Simulation summary

the aqueous cleavage of the Si-N bond of Si(OH)3-NHBH2 (a cluster model of SiBN) by acid hydrolysis with H3O⁺, 3 further explicit waters, etchant at 1 mol/L, associative path | ωB97M-V/SMD//B3LYP-D4 (remark: this method missed its lab check; probably too high, as the hydronium must stay beside the bond) | free energy of the pre-reaction complex with respect to the isolated reactants at 25 °C: 29.2 kJ/mol | Gibbs free energy change at 25 °C from the separated reactants to transition state 1 (Si-O bond-forming step): 91.2 kJ/mol | free energy ΔG of the reaction intermediate referenced to infinitely separated reactants (adduct, 25 °C): 70.6 kJ/mol | Gibbs free energy of TS2 (Si–N bond cleavage with 2 H transfers) relative to the separated reactants at 25 °C: 70.7 kJ/mol | Gibbs free energy of the product complex relative to the separated reactants at 25 °C: -0.9 kJ/mol
reaction Si(OH)3-OSn(OH)3 + H2O assisted by H3PO4 (aqueous Si–O cleavage, Sn silicate cluster model), 3 additional explicit H₂O, etchant at 1 mol L⁻¹, associative reaction path | ωB97M-V/SMD//B3LYP-D4 (remark: this method missed its lab check; in ωB97M-V/SMD it lies below a neighboring minimum, so is no barrier from that side; includes the metal's uptake of water; the metal may hold too few waters; forms with a further bridge, which can be much lower, were left out) | free energy of the third activated complex (H transfer) relative to the sum of the individual reactant free energies at 25 °C: 12.0 kJ/mol
cadmium telluride, platinum-for-cadmium substitution | DD-RSH-CAM (remark: spin-orbit coupling matters here, and is left out; less sure for a partly filled d or f shell; a charge may not be stable) | double acceptor level (1-/2-) above Ev: 1.91 eV | double acceptor level (1-/2-) below Ec: 0.06 eV
Cu monomer on a pseudomorphic Ni monolayer supported on Cu(111) | GGA-PBEsol (remark: the same calculation in r2SCAN+rVV10 missed its lab check on metal adatoms; the added element's arrangement is assumed) | energy of adsorption from the free atom (negative for stable adsorption): -3.402 eV
12.5 cat.% Ce-doped tetragonal ZrO2 (P42/nmc), dopants filling adjacent cation planes in turn normal to the polar-phase c axis, Zr28Ce4O64 periodic cell, no epitaxial constraint, relaxed lattice | r2SCAN+rVV10 (remark: not checked against measurements) | mean optical dielectric constant: 5.35
a-InGaZnO4 (cooling rate 3 K/ps), O atom (bonded to 3 In and 1 Ga; 3.59 Å from the defect) at interstitial H (charge +1; as a hydroxyl; nearest metals Zn at 2.4 Å, In at 2.7 Å, Zn at 2.9 Å, Ga at 3.0 Å and Zn at 3.0 Å) | LAK on r2SCAN geometries (remark: such values missed their lab check; a learned potential made the glass; includes a lasting rearrangement of the glass) | ¹⁷O quadrupolar coupling constant C_Q: -1.99 MHz
Cu-doped (10-12)[1-210] symmetric tilt grain boundary in hcp Ru, substitutional at Ru site, 2.92 solute atoms/nm² | PBEsol + Landauer transport (remark: the same calculation in r2SCAN missed its lab check on pure metals' clean boundaries; may not be converged) | added area-specific resistance vs. the undoped boundary: -0.003 fΩ m² | RA product: 0.541 fΩ m² | mean electron reflection probability: 48.3 % | areal Landauer conductance: 0.8938 ×10¹⁵ S/m²
monoclinic ZrO2 [P21/c], Ca on Zr's site next to interstitial H, charge -1, C1 symmetry, local vibrational mode: the 2nd highest of 2, a bend or wag of H across its bond to O | RPBE at r2SCAN's lattice | wave number within the harmonic approximation: 1209 cm-1
the reaction Ti(NH2)Br* → Ti(HBr)(NH)* on N/Ti-terminated TiN(100) | rev-vdW-DF2 (remark: this method missed its lab check) | activation barrier relative to the adsorbed reactant: 3.17 eV
Ta (110), bare, butanethiol adsorbed, cell footprint 1.23 nm² | r2SCAN+rVV10 | change in surface dipole moment per simulation cell upon adsorption (positive when its positive end faces outward): 0.61 e Å | work-function shift on adsorption: -0.90 eV | zero-point energy (ZPE) contribution to the adsorption energy: 0.02 eV | adsorption entropy ΔS_ads at 250 °C and 1 bar, harmonic approximation: -189 J/(mol K)
diamond cubic Si [Fd-3m], Zn on Si's site, charge -1, spin 1/2, about Cs symmetry, nucleus: Si with 4 Si at 2.35 to 2.36 Å, 5.98 Å from the atom with the most spin | DD-PBE0 on HSE06 geometries | atomic spin population (Voronoi partitioning): 0.022 electrons
Ge (Fd-3m) with Ga on 3.12% of the Ge sites (1.4×10²¹ cm⁻³), periodic array of neutral dopants, at the undoped r2SCAN lattice, no spin-orbit coupling, conduction band edge taken at L | HSE06 on r2SCAN geometries (remark: this method missed its lab check) | optical band gap widening (undoped host, same hole concentration, jellium background): 0.869 eV | hole optical effective mass (undoped host, same hole concentration, jellium background): 0.317 m0 | unscreened ħω_p (undoped host, same hole concentration in jellium): 2.44 eV
substitutional N at the O site in a-InGaZnO with In:Ga:Zn = 5:1:6, 4-fold O site, pre-defect In–O distances 1.99/2.19/2.20/2.24 Å | HSE (remark: a learned potential made the glass; not checked against measurements, and a related check on crystals missed; a single hole may be bound too weakly; one site in one model) | effective Hubbard correlation energy U of the defect: -0.88 eV
α-cristobalite SiO2(101) with single silanols (one OH per surface Si) at 4.9 per nm², reaction O-SiCl3* + H → O-SiCl2* + HCl (ligand's removal by a hydrogen atom; following O-H* + SiCl4 → O-SiCl3* + HCl; the grafted Si is bonded to one O of the surface), cell cross-section 1.63 nm² parallel to the surface | RPBE//r2SCAN+rVV10 (remark: not checked against measurements) | surface reaction barrier from the adsorbed reactant, E_act: 0.43 eV | ETS − E(separated reactants): 0.50 eV | ΔE‡_rev (adsorbed products): 0.48 eV | energetic span of the reaction path, desorption included (largest rise from any state to a later one): 0.50 eV
amorphous In-Ga-Zn oxide (In:Ga:Zn = 1:3:6), Zn atom (bonded to 4 O; to 5 O without the defect; 2.38 Å from the defect) at an O vacancy holding two H (charge +2; as one H on metal and a hydroxyl; the missing O was bonded to 1 Ga and 3 Zn; nearest metals Ga at 1.7 Å, Zn at 2.0 Å, Zn at 2.1 Å, Zn at 2.4 Å and Ga at 3.3 Å) | HSE06 on r2SCAN geometries (remark: such values missed their lab check; a learned potential made the glass; includes a lasting rearrangement of the glass) | ⁶⁷Zn NQCC (C_Q): -15.7 MHz
zincblende zinc sulphide [F-43m, cubic], zinc divacancy (V_Zn–V_Zn), most stable configuration of each charge state | HSE (remark: the pair may not be bound; not checked against measurements) | shift of the defect formation energy on -1.5% hydrostatic volume change, q = -3, Fermi level pinned at the valence band maximum: -102 meV | shift of the defect formation energy on +1.5% hydrostatic volume change, q = -3, Fermi level pinned at the valence band maximum: 66 meV | formation energy shift for q = -3 at EF = EV under -2% in-plane biaxial strain on (001), energetically preferred orientation: -331 meV | formation energy shift for q = -3 at EF = EV under +2% in-plane biaxial strain on (001), energetically preferred orientation: -245 meV | E_form(ε = -1%) − E_form(ε = 0), uniaxial σ ∥ [110], q = -3, EF = EV, lowest-energy orientation: -175 meV | E_form(ε = +1%) − E_form(ε = 0), uniaxial σ ∥ [110], q = -3, EF = EV, lowest-energy orientation: -68 meV
elementary step CH3NH* → CH3N* + H* at the Hf/N-terminated (100) surface of HfN | r2SCAN+rVV10//rev-vdW-DF2 (remark: not checked against measurements; the program warned about an electronic state) | reaction energy with each species adsorbed separately: 0.25 eV
titanium disilicide [Fddd, orthorhombic], unsupported 0.41-nm-thick nanosheet with (010) faces, made, [100] transport at 300 K, thickness of 6 atomic layers, both outermost layers Si, each 0.72 Å from the subsurface Ti layer as cut, lattice parameters ordered a < b < c | RPBE on rescaled r2SCAN geometries (remark: not checked against measurements; partly reconstructed from the ideal cut; very sensitive to the Fermi level) | width-normalized ballistic conductance: 1.23 G₀/nm | Sharvin conductance per unit cross section GSh/A: 0.229 ×10¹⁵ S/m² | (G_bal/A)/(G_bal/A)_bulk: 0.347 | CRTA conductivity divided by the bulk value at identical τ: 0.111
amorphous-phase HfF4, reaction HfI* + 3 F* → Hf vacancy + HfF3I(g) at a top Hf atom (originally bonded to 6 F), simulation cell with a 1.39 nm² cross-section parallel to the surface | r2SCAN+rVV10 (remark: not checked against measurements; one site of one small amorphous model) | energy to desorb the etch product: 3.01 eV
Mo (110), bare, reaction Mo(NMe2)4 → C8H23MoN4* + H* (by C-H scission; Mo(NMe2)4 = tetrakis(dimethylamido)molybdenum) at a full inhibitor layer of bis(dimethylamino)dimethylsilane (bound by SiMe2(NMe2)2 → SiC6H17N2* + ½ H2; 2.0 per nm²), 10 Pa gas pressure, 1.54 nm² cell | transition-state theory on optB88-vdW//r2SCAN+rVV10 (remark: not checked against measurements; its electronic state is in doubt; the inhibitors move aside, over an unknown barrier; with estimated vibrations) | Ea(from adsorbed state, 250 °C) in the Arrhenius rate law: 1.47 eV | base-10 logarithm of the unimolecular rate constant from the adsorbed state in s⁻¹ at 250 °C: -4.8
Ba-doped polar orthorhombic ZrO2 (Pca2₁) with Ba on 3.12% of cation sites and charge-compensating vacancies on 1.56% of O sites, epitaxially strained to the (111) plane of the polar phase at +2% biaxial strain, in its own lowest-energy orientation, single Zr31BaO63 SQS | r²SCAN (remark: not checked against measurements) | relative energy (polar Pca2_1 film = 0): 0.0 meV per formula unit
O-doped wurtzite GaN with O on 6.25% of anion sites and charge-compensating vacancies on 2.08% of cation sites, Ga47N45O3 periodic cell, no epitaxial constraint, relaxed lattice | HSE (remark: this method missed its lab check) | theoretical VBM–CBM gap (counting any defect levels): 2.69 eV
organosilicate glass (SiCOH) with 25% of its bridges as Si-CH2-Si (Si32C16O48H32 model), reaction Si-O + H2O → Si-OH + H-O of one molecule with one Si-O bond, site selected as typical, Si–O distance 1.63 Å, first shell of 4 O for the attacked Si and 2 Si for the leaving O, Si–O–Si = 144° | r2SCAN+rVV10 (remark: not checked against measurements; the glass is a bond-switching model) | pre-reactive complex energy relative to the separated reactants (free molecule and empty glass): -0.43 eV
monoclinic hafnia, hydrogen-oxygen pair (H_i–O_i), most stable configuration of each charge state | HSE (remark: not checked against measurements) | shift of the defect formation energy on -1.5% hydrostatic volume change, q = -1, Fermi level pinned at the valence band maximum: 108 meV | shift of the defect formation energy on +1.5% hydrostatic volume change, q = -1, Fermi level pinned at the valence band maximum: -77 meV | formation enthalpy change of the defect in charge state -1 with -2% equibiaxial strain in the (001) plane, Fermi energy at the valence-band edge: 112 meV | formation enthalpy change of the defect in charge state -1 with +2% equibiaxial strain in the (001) plane, Fermi energy at the valence-band edge: -37 meV | ΔEf (q = -1, EF = E_VBM) at -1% strain under uniaxial stress along [100]: 7 meV | ΔEf (q = -1, EF = E_VBM) at +1% strain under uniaxial stress along [100]: 0 meV